Relaxed structures from a DFT study of atomic I adsorbed on Rh(111) precovered with 11.9 F per nm²

They can include metastable forms and reference structures, such as a clean host or a free molecule. Learned potentials proposed many of the starting structures, and made any amorphous part.

A slab (F12IRh64), relaxed in rev-vdW-DF2 with the first 32 atoms held:
77
Lattice="10.7803 0 0 -5.3901 9.336 0 0 0 22.5" pbc="T T F"
Rh 0 1.556 6
Rh 2.695 1.556 6
Rh 5.39 1.556 6
Rh 8.085 1.556 6
Rh -1.347 3.89 6
Rh 1.347 3.89 6
Rh 4.043 3.89 6
Rh 6.738 3.89 6
Rh -2.695 6.224 6
Rh 0 6.224 6
Rh 2.695 6.224 6
Rh 5.39 6.224 6
Rh -4.043 8.558 6
Rh -1.348 8.558 6
Rh 1.348 8.558 6
Rh 4.043 8.558 6
Rh 1.347 0.778 8.2
Rh 4.043 0.778 8.2
Rh 6.738 0.778 8.2
Rh 9.433 0.778 8.2
Rh 0 3.112 8.2
Rh 2.695 3.112 8.2
Rh 5.39 3.112 8.2
Rh 8.085 3.112 8.2
Rh -1.347 5.446 8.2
Rh 1.347 5.446 8.2
Rh 4.043 5.446 8.2
Rh 6.738 5.446 8.2
Rh -2.695 7.78 8.2
Rh 0 7.78 8.2
Rh 2.695 7.78 8.2
Rh 5.39 7.78 8.2
Rh 1.356 7.013 10.347
Rh 4.057 7.006 10.347
Rh 0.036 0.027 10.396
Rh 2.731 0.028 10.407
Rh 5.394 0.034 10.416
Rh 8.085 0.001 10.353
Rh 6.736 2.33 10.375
Rh -1.327 2.353 10.416
Rh 1.373 2.364 10.412
Rh 4.054 2.366 10.384
Rh -2.677 4.677 10.428
Rh 0.024 4.694 10.412
Rh 2.705 4.686 10.366
Rh 5.396 4.687 10.371
Rh -4.008 7.019 10.413
Rh -1.318 7.025 10.413
Rh 8.077 1.516 12.529
Rh 6.707 3.886 12.515
Rh 4.034 3.961 12.51
Rh 2.726 6.236 12.511
Rh 5.397 6.232 12.531
Rh 4.045 8.54 12.486
Rh -1.334 8.573 12.514
Rh 1.381 8.572 12.536
Rh -0.08 1.504 12.584
Rh 2.686 1.593 12.555
Rh 5.471 1.601 12.604
Rh -1.418 3.853 12.599
Rh 1.358 3.886 12.579
Rh -2.735 6.158 12.573
Rh 0.002 6.206 12.565
Rh -4.113 8.584 12.559
F -2.867 7.718 14.048
F 4.078 0.837 14.088
F -0.241 7.612 14.145
F 0.546 0.244 14.228
F 1.979 2.566 14.176
F -0.568 2.817 14.161
F 6.066 2.92 14.19
F -2.116 5.045 14.22
F 0.866 5.171 14.181
F 3.832 4.259 14.384
F 5.543 6.329 14.446
F 8.083 1.365 14.457
I 2.844 7.777 14.66

A slab (F12IRh64), relaxed in rev-vdW-DF2 with the first 32 atoms held:
77
Lattice="10.7803 0 0 -5.3901 9.336 0 0 0 22.5" pbc="T T F"
Rh 0 1.556 6
Rh 2.695 1.556 6
Rh 5.39 1.556 6
Rh 8.085 1.556 6
Rh -1.347 3.89 6
Rh 1.347 3.89 6
Rh 4.043 3.89 6
Rh 6.738 3.89 6
Rh -2.695 6.224 6
Rh 0 6.224 6
Rh 2.695 6.224 6
Rh 5.39 6.224 6
Rh -4.043 8.558 6
Rh -1.348 8.558 6
Rh 1.348 8.558 6
Rh 4.043 8.558 6
Rh 1.347 0.778 8.2
Rh 4.043 0.778 8.2
Rh 6.738 0.778 8.2
Rh 9.433 0.778 8.2
Rh 0 3.112 8.2
Rh 2.695 3.112 8.2
Rh 5.39 3.112 8.2
Rh 8.085 3.112 8.2
Rh -1.347 5.446 8.2
Rh 1.347 5.446 8.2
Rh 4.043 5.446 8.2
Rh 6.738 5.446 8.2
Rh -2.695 7.78 8.2
Rh 0 7.78 8.2
Rh 2.695 7.78 8.2
Rh 5.39 7.78 8.2
Rh 5.388 0.001 10.426
Rh 1.343 2.336 10.394
Rh 6.734 2.331 10.368
Rh 9.432 2.326 10.374
Rh 4.038 2.353 10.402
Rh 0.007 4.673 10.374
Rh 2.7 4.669 10.426
Rh 5.386 4.668 10.375
Rh 8.072 4.676 10.371
Rh -4.044 7.006 10.375
Rh -1.347 7.006 10.368
Rh 1.373 6.99 10.4
Rh 4.054 6.995 10.389
Rh -2.714 9.33 10.402
Rh 2.718 9.32 10.4
Rh 5.392 9.331 10.426
Rh 5.389 1.544 12.537
Rh -0.021 1.608 12.54
Rh 2.684 1.562 12.529
Rh 8.079 1.563 12.525
Rh -1.336 3.883 12.51
Rh 1.292 3.882 12.54
Rh 6.777 3.892 12.539
Rh -2.677 6.189 12.539
Rh -0.009 6.226 12.525
Rh 5.442 6.194 12.514
Rh -1.338 8.565 12.537
Rh 1.322 8.573 12.524
Rh 3.997 3.903 12.596
Rh 2.677 6.176 12.583
Rh -4.076 8.591 12.595
Rh 4.075 8.598 12.583
F 5.257 2.986 14.098
F 2.639 7.812 14.058
F -2.653 7.958 14.098
F 0.017 9.326 14.138
F 3.335 5.06 14.196
F 5.371 8.585 14.196
F 2.793 1.499 14.42
F 7.871 1.455 14.428
F -0.161 1.748 14.425
F 1.101 3.934 14.425
F 5.629 6.086 14.418
F -0.02 6.46 14.428
I -2.531 4.573 14.698

A slab (F12IRh64), relaxed in rev-vdW-DF2 with the first 32 atoms held:
77
Lattice="10.7803 0 0 -5.3901 9.336 0 0 0 22.5" pbc="T T F"
Rh 0 1.556 6
Rh 2.695 1.556 6
Rh 5.39 1.556 6
Rh 8.085 1.556 6
Rh -1.347 3.89 6
Rh 1.347 3.89 6
Rh 4.043 3.89 6
Rh 6.738 3.89 6
Rh -2.695 6.224 6
Rh 0 6.224 6
Rh 2.695 6.224 6
Rh 5.39 6.224 6
Rh -4.043 8.558 6
Rh -1.348 8.558 6
Rh 1.348 8.558 6
Rh 4.043 8.558 6
Rh 1.347 0.778 8.2
Rh 4.043 0.778 8.2
Rh 6.738 0.778 8.2
Rh 9.433 0.778 8.2
Rh 0 3.112 8.2
Rh 2.695 3.112 8.2
Rh 5.39 3.112 8.2
Rh 8.085 3.112 8.2
Rh -1.347 5.446 8.2
Rh 1.347 5.446 8.2
Rh 4.043 5.446 8.2
Rh 6.738 5.446 8.2
Rh -2.695 7.78 8.2
Rh 0 7.78 8.2
Rh 2.695 7.78 8.2
Rh 5.39 7.78 8.2
Rh 0.033 0.022 10.384
Rh 2.726 0.01 10.4
Rh 5.387 0.011 10.401
Rh 8.068 0.01 10.367
Rh 4.059 2.348 10.406
Rh 6.737 2.345 10.404
Rh -1.334 2.357 10.41
Rh 1.367 2.365 10.399
Rh -2.689 4.673 10.425
Rh 0.006 4.694 10.367
Rh 2.701 4.67 10.4
Rh 5.397 4.664 10.406
Rh -4.018 7.004 10.409
Rh -1.329 7.003 10.365
Rh 1.349 7.009 10.362
Rh 4.043 6.985 10.365
Rh 2.719 1.575 12.531
Rh 8.088 1.562 12.545
Rh 1.384 3.883 12.523
Rh 0 6.233 12.518
Rh 5.398 6.224 12.547
Rh -4.103 8.579 12.547
Rh -1.343 8.606 12.532
Rh 4.05 8.563 12.467
Rh -0.013 1.496 12.558
Rh 5.405 1.562 12.564
Rh -1.375 3.871 12.551
Rh 4.046 3.906 12.56
Rh 6.717 3.88 12.561
Rh -2.728 6.207 12.553
Rh 2.749 6.238 12.556
Rh 1.384 8.601 12.554
F -0.067 2.996 14.062
F -1.667 5.266 14.126
F 1.261 5.293 14.109
F -2.803 7.809 14.057
F -0.158 7.797 14.107
F 0.413 0.233 14.204
F 5.419 1.368 14.448
F 2.664 1.559 14.42
F 6.756 3.911 14.444
F 3.887 4.034 14.444
F 8.269 1.577 14.455
F 5.503 6.395 14.456
I 2.899 7.902 14.684

A slab (F12IRh64), relaxed in rev-vdW-DF2 with the first 32 atoms held:
77
Lattice="10.7803 0 0 -5.3901 9.336 0 0 0 22.5" pbc="T T F"
Rh 0 1.556 6
Rh 2.695 1.556 6
Rh 5.39 1.556 6
Rh 8.085 1.556 6
Rh -1.347 3.89 6
Rh 1.347 3.89 6
Rh 4.043 3.89 6
Rh 6.738 3.89 6
Rh -2.695 6.224 6
Rh 0 6.224 6
Rh 2.695 6.224 6
Rh 5.39 6.224 6
Rh -4.043 8.558 6
Rh -1.348 8.558 6
Rh 1.348 8.558 6
Rh 4.043 8.558 6
Rh 1.347 0.778 8.2
Rh 4.043 0.778 8.2
Rh 6.738 0.778 8.2
Rh 9.433 0.778 8.2
Rh 0 3.112 8.2
Rh 2.695 3.112 8.2
Rh 5.39 3.112 8.2
Rh 8.085 3.112 8.2
Rh -1.347 5.446 8.2
Rh 1.347 5.446 8.2
Rh 4.043 5.446 8.2
Rh 6.738 5.446 8.2
Rh -2.695 7.78 8.2
Rh 0 7.78 8.2
Rh 2.695 7.78 8.2
Rh 5.39 7.78 8.2
Rh 0.031 -0.001 10.384
Rh 2.722 0.018 10.406
Rh 8.099 0.004 10.372
Rh -1.344 2.347 10.422
Rh 6.732 2.32 10.383
Rh 1.374 2.359 10.403
Rh 4.052 2.35 10.434
Rh -2.704 4.685 10.392
Rh 0.007 4.684 10.391
Rh 2.698 4.699 10.376
Rh 5.38 4.658 10.369
Rh -4.033 7.007 10.425
Rh -1.344 7.016 10.393
Rh 1.354 7.027 10.368
Rh 4.05 7.019 10.352
Rh 0.021 9.329 10.368
Rh 8.106 1.548 12.549
Rh -0.017 1.574 12.539
Rh 2.69 1.569 12.504
Rh 5.412 1.574 12.529
Rh 6.72 3.856 12.521
Rh -0.029 6.198 12.542
Rh 5.365 6.224 12.501
Rh 2.678 6.256 12.491
Rh 1.367 8.51 12.544
Rh 4.071 8.566 12.516
Rh -1.4 3.883 12.579
Rh 1.307 3.928 12.551
Rh 4.091 3.934 12.571
Rh -2.784 6.18 12.589
Rh -4.068 8.492 12.562
Rh -1.347 8.511 12.556
F 1.383 0.692 14.081
F 6.692 0.705 14.097
F 4.073 0.776 14.063
F 2.793 3.156 14.092
F 0.755 4.874 14.239
F -1.929 5.206 14.197
F 4.469 5.402 14.157
F 2.059 7.236 14.169
F -3.554 7.345 14.224
F -0.621 7.515 14.173
F 6.563 3.664 14.431
F 4.299 8.555 14.425
I 9.465 2.24 14.765
